DFT results

Within DD-r²SCAN, the carbon–vacancy complex (C_As–V_As) in GaAs (energetically preferred configuration in each charge state) (remark: the pair may not be bound) is found to have a P_min (q = -2, EF at VBM), lowest principal value of the elastic dipole tensor Pij (P > 0 for expansion) of -28.5 eV, a middle of the three eigenvalues of the elastic dipole P, charge state q = -2, Fermi level pinned at the VBM, P > 0 for expansion of -26.5 eV and a largest elastic dipole eigenvalue at charge -2, Fermi energy at the valence-band maximum (positive if the lattice expands) of -12.4 eV. Within r2SCAN meta-GGA, an yttrium substitutional on titanium (Y_Ti) in anatase TiO₂ (energetically preferred configuration in each charge state) (remark: not checked against measurements) is found to have a P_min (q = -1, EF at VBM), lowest principal value of the elastic dipole tensor Pij (P > 0 for expansion) of 16.9 eV, a middle of the three eigenvalues of the elastic dipole P, charge state q = -1, Fermi level pinned at the VBM, P > 0 for expansion of 20.7 eV and a largest elastic dipole eigenvalue at charge -1, Fermi energy at the valence-band maximum (positive if the lattice expands) of 20.7 eV. Within r2SCAN meta-GGA, As on N's site next to a vacancy of N in wurtzite AlN in P63mc (in the lowest form on its migration path) (remark: a rival form or path lies close; not checked against measurements) is found to have a P_min (q = +1, EF at VBM), lowest principal value of the elastic dipole tensor Pij (P > 0 for expansion) of 18.7 eV, a middle of the three eigenvalues of the elastic dipole P, charge state q = +1, Fermi level pinned at the VBM, P > 0 for expansion of 19.3 eV and a largest elastic dipole eigenvalue at charge +1, Fermi energy at the valence-band maximum (positive if the lattice expands) of 24.9 eV. Within r2SCAN meta-GGA, the boron–phosphorus complex (B_Si–P_Si) in quartz (SiO₂) in P3₂21, no. 154 (energetically preferred configuration in each charge state) (remark: the supercell may bias an open shell's anisotropy; not checked against measurements) is found to have a P_min (q = +1, EF at VBM), lowest principal value of the elastic dipole tensor Pij (P > 0 for expansion) of -7.7 eV, a middle of the three eigenvalues of the elastic dipole P, charge state q = +1, Fermi level pinned at the VBM, P > 0 for expansion of -5.4 eV and a largest elastic dipole eigenvalue at charge +1, Fermi energy at the valence-band maximum (positive if the lattice expands) of -3.4 eV. Within HSE06 hybrid DFT, Ge on Ga's site next to a vacancy of O in β-Ga2O3 in C2/m (in its lowest form at each charge) (remark: not checked against measurements) is found to have a P_min (q = +1, EF at VBM), lowest principal value of the elastic dipole tensor Pij (P > 0 for expansion) of -10.7 eV, a middle of the three eigenvalues of the elastic dipole P, charge state q = +1, Fermi level pinned at the VBM, P > 0 for expansion of -3.7 eV and a largest elastic dipole eigenvalue at charge +1, Fermi energy at the valence-band maximum (positive if the lattice expands) of 1.9 eV. Interstitial Mg in Si2N2O in Cmc21 (in the lowest form on its migration path) was studied in r2SCAN meta-GGA (remark: not checked against measurements), where its P_min (q = +2, EF at VBM), lowest principal value of the elastic dipole tensor Pij (P > 0 for expansion) equals -11.6 eV, its middle of the three eigenvalues of the elastic dipole P, charge state q = +2, Fermi level pinned at the VBM, P > 0 for expansion equals -11.5 eV and its largest elastic dipole eigenvalue at charge +2, Fermi energy at the valence-band maximum (positive if the lattice expands) equals -9.5 eV. Ti on Ge's site in diamond-cubic Ge in Fd-3m (in its lowest form at each charge) was studied in HSE06 hybrid DFT, where its P_min (q = -1, EF at VBM), lowest principal value of the elastic dipole tensor Pij (P > 0 for expansion) equals 3.7 eV, its middle of the three eigenvalues of the elastic dipole P, charge state q = -1, Fermi level pinned at the VBM, P > 0 for expansion equals 3.7 eV and its largest elastic dipole eigenvalue at charge -1, Fermi energy at the valence-band maximum (positive if the lattice expands) equals 5.9 eV. A platinum substitutional on molybdenum (Pt_Mo) in α-MoSi₂ was studied in RPBE (remark: not checked against measurements), where its lowest principal elastic dipole moment (positive sign: defect expands the lattice) equals 0.1 eV, its median of the three elastic dipole tensor eigenvalues (positive when the crystal tends to expand) equals 5.1 eV and its maximum eigenvalue of the elastic dipole tensor Pij (positive = expansive) equals 5.1 eV. Within r2SCAN meta-GGA, an iridium substitutional on titanium (Ir_Ti) in C54 TiSi₂ in Fddd, no. 70 (remark: not checked against measurements) is found to have a lowest principal elastic dipole moment (positive sign: defect expands the lattice) of -6.5 eV, a median of the three elastic dipole tensor eigenvalues (positive when the crystal tends to expand) of -5.5 eV and a maximum eigenvalue of the elastic dipole tensor Pij (positive = expansive) of -2.2 eV. Within HSE06 hybrid DFT, a selenium substitutional on oxygen (Se_O) in monoclinic HfO₂ (energetically preferred configuration in each charge state) (remark: not checked against measurements) is found to have a P_min (q = +2, EF at VBM), lowest principal value of the elastic dipole tensor Pij (P > 0 for expansion) of 9.4 eV, a middle of the three eigenvalues of the elastic dipole P, charge state q = +2, Fermi level pinned at the VBM, P > 0 for expansion of 14.0 eV and a largest elastic dipole eigenvalue at charge +2, Fermi energy at the valence-band maximum (positive if the lattice expands) of 21.6 eV. A platinum interstitial defect (Ptᵢ) in corundum (Al₂O₃) (energetically preferred configuration in each charge state) was studied in r2SCAN meta-GGA (remark: the supercell may bias an open shell's anisotropy; not checked against measurements), where its P_min (q = +1, EF at VBM), lowest principal value of the elastic dipole tensor Pij (P > 0 for expansion) equals 24.8 eV, its middle of the three eigenvalues of the elastic dipole P, charge state q = +1, Fermi level pinned at the VBM, P > 0 for expansion equals 32.0 eV and its largest elastic dipole eigenvalue at charge +1, Fermi energy at the valence-band maximum (positive if the lattice expands) equals 47.0 eV. An iridium substitutional on silicon (Ir_Si) in 4H-SiC in P6₃mc, no. 186 (energetically preferred configuration in each charge state) was studied in DD-r²SCAN (remark: not checked against measurements), where its algebraically smallest eigenvalue of Pij, the elastic dipole tensor, in the 0 charge state (positive if the crystal expands) equals 6.5 eV, its P2 (q = 0), elastic dipole tensor eigenvalue with P1 ≤ P2 ≤ P3 (positive for expansion) equals 6.5 eV and its maximum eigenvalue of the elastic dipole tensor Pij for q = 0 (positive = expansive) equals 13.7 eV. A silver interstitial defect (Agᵢ) in β-Si₃N₄ (in the lowest-energy configuration along its migration path) was studied in HSE06 hybrid DFT (remark: not checked against measurements), where its P_min (q = +1, EF at VBM), lowest principal value of the elastic dipole tensor Pij (P > 0 for expansion) equals 1.6 eV, its middle of the three eigenvalues of the elastic dipole P, charge state q = +1, Fermi level pinned at the VBM, P > 0 for expansion equals 8.7 eV and its largest elastic dipole eigenvalue at charge +1, Fermi energy at the valence-band maximum (positive if the lattice expands) equals 8.7 eV. Si on Mo's site next to a vacancy of Mo in Mo in Im-3m (in the lowest form on its migration path) was studied in r2SCAN meta-GGA (remark: a rival form or path lies close; the same calculation in PBEsol missed its lab check), where its lowest principal elastic dipole moment (positive sign: defect expands the lattice) equals -15.2 eV, its median of the three elastic dipole tensor eigenvalues (positive when the crystal tends to expand) equals -15.2 eV and its maximum eigenvalue of the elastic dipole tensor Pij (positive = expansive) equals -14.9 eV. S on O's site in monoclinic ZrO2 in P21/c (in its lowest form at each charge) was studied in HSE06 hybrid DFT (remark: the supercell may bias an open shell's anisotropy; not checked against measurements), where its P_min (q = -1, EF at VBM), lowest principal value of the elastic dipole tensor Pij (P > 0 for expansion) equals -1.0 eV, its middle of the three eigenvalues of the elastic dipole P, charge state q = -1, Fermi level pinned at the VBM, P > 0 for expansion equals 10.5 eV and its largest elastic dipole eigenvalue at charge -1, Fermi energy at the valence-band maximum (positive if the lattice expands) equals 22.0 eV. A sulfur substitutional on silicon (S_Si) in MnP-type NiSi in Pnma, no. 62 was studied in r2SCAN meta-GGA (remark: not checked against measurements), where its lowest principal elastic dipole moment (positive sign: defect expands the lattice) equals 1.9 eV, its median of the three elastic dipole tensor eigenvalues (positive when the crystal tends to expand) equals 2.4 eV and its maximum eigenvalue of the elastic dipole tensor Pij (positive = expansive) equals 3.0 eV. Within HSE06 hybrid DFT, the aluminum–oxygen complex (Al_Si–Oᵢ) in Si (energetically preferred configuration in each charge state) is found to have a P_min (q = -1, EF at VBM), lowest principal value of the elastic dipole tensor Pij (P > 0 for expansion) of 5.8 eV, a middle of the three eigenvalues of the elastic dipole P, charge state q = -1, Fermi level pinned at the VBM, P > 0 for expansion of 6.1 eV and a largest elastic dipole eigenvalue at charge -1, Fermi energy at the valence-band maximum (positive if the lattice expands) of 18.1 eV. Within DFT (PBEsol), a sodium interstitial defect (Naᵢ) in zircon (ZrSiO₄) (in the lowest-energy configuration along its migration path) (remark: not checked against measurements) is found to have a P_min (q = +1, EF at VBM), lowest principal value of the elastic dipole tensor Pij (P > 0 for expansion) of 3.6 eV, a middle of the three eigenvalues of the elastic dipole P, charge state q = +1, Fermi level pinned at the VBM, P > 0 for expansion of 10.0 eV and a largest elastic dipole eigenvalue at charge +1, Fermi energy at the valence-band maximum (positive if the lattice expands) of 15.8 eV. Within DFT (PBEsol), a substitutional aluminum impurity (Al_Ti) in alpha-Ti (remark: this method missed its lab check) is found to have a lowest principal elastic dipole moment (positive sign: defect expands the lattice) of -1.7 eV, a median of the three elastic dipole tensor eigenvalues (positive when the crystal tends to expand) of -1.7 eV and a maximum eigenvalue of the elastic dipole tensor Pij (positive = expansive) of -0.8 eV. A zinc substitutional on copper (Zn_Cu) in cubic Cu₂O in Pn3̄m, no. 224 (energetically preferred configuration in each charge state) was studied in r2SCAN meta-GGA (remark: not checked against measurements), where its P_min (q = -1, EF at VBM), lowest principal value of the elastic dipole tensor Pij (P > 0 for expansion) equals 1.5 eV, its middle of the three eigenvalues of the elastic dipole P, charge state q = -1, Fermi level pinned at the VBM, P > 0 for expansion equals 2.1 eV and its largest elastic dipole eigenvalue at charge -1, Fermi energy at the valence-band maximum (positive if the lattice expands) equals 3.5 eV. The boron–vacancy complex (B_Sc–V_Sc) in cubic Sc₂O₃ (in the lowest-energy configuration along its migration path) was studied in DFT (PBEsol) (remark: a rival form or path lies close; not checked against measurements), where its P_min (q = -3, EF at VBM), lowest principal value of the elastic dipole tensor Pij (P > 0 for expansion) equals 3.4 eV, its middle of the three eigenvalues of the elastic dipole P, charge state q = -3, Fermi level pinned at the VBM, P > 0 for expansion equals 7.8 eV and its largest elastic dipole eigenvalue at charge -3, Fermi energy at the valence-band maximum (positive if the lattice expands) equals 12.9 eV. Within DD-r²SCAN, As on Ge's site next to interstitial H in rutile GeO2 in P42/mnm (in its lowest form at each charge) (remark: not checked against measurements) is found to have an algebraically smallest eigenvalue of Pij, the elastic dipole tensor, in the 0 charge state (positive if the crystal expands) of 17.7 eV, a P2 (q = 0), elastic dipole tensor eigenvalue with P1 ≤ P2 ≤ P3 (positive for expansion) of 21.6 eV and a maximum eigenvalue of the elastic dipole tensor Pij for q = 0 (positive = expansive) of 27.1 eV. A manganese substitutional on lanthanum (Mn_La) in hexagonal La₂O₃ in P3̄m1, no. 164 (energetically preferred configuration in each charge state) was studied in r2SCAN meta-GGA (remark: the supercell may bias an open shell's anisotropy; not checked against measurements), where its P_min (q = -1, EF at VBM), lowest principal value of the elastic dipole tensor Pij (P > 0 for expansion) equals -4.0 eV, its middle of the three eigenvalues of the elastic dipole P, charge state q = -1, Fermi level pinned at the VBM, P > 0 for expansion equals -4.0 eV and its largest elastic dipole eigenvalue at charge -1, Fermi energy at the valence-band maximum (positive if the lattice expands) equals -1.0 eV. Within DFT (PBEsol), N on O's site next to a vacancy of O in bixbyite In2O3 in Ia-3 (in the lowest form on its migration path) (remark: a rival form or path lies close; not checked against measurements) is found to have a P_min (q = +1, EF at VBM), lowest principal value of the elastic dipole tensor Pij (P > 0 for expansion) of 2.6 eV, a middle of the three eigenvalues of the elastic dipole P, charge state q = +1, Fermi level pinned at the VBM, P > 0 for expansion of 4.1 eV and a largest elastic dipole eigenvalue at charge +1, Fermi energy at the valence-band maximum (positive if the lattice expands) of 5.9 eV.